Simulation summary

HSE06, with the vacuum from r2SCAN gives the (001) surface of MgZn2AlN3 (P2/m) (against: water) an ionization potential from the HSE06 hybrid functional of 4.06 eV and an electron affinity χ calculated with HSE06 of 2.28 eV. HSE06, with the vacuum from r2SCAN gives the (0001) ilmenite-type CaPbO₃ surface (against: water) an ionization potential from the HSE06 hybrid functional of 5.32 eV and an electron affinity χ calculated with HSE06 of 2.39 eV.